Computed values

crystal & space group & method & compression modulus [GPa] \\
\hline
YTi2Al4 intermetallic & I4/mmm & DFT (r2SCAN) & 100 \\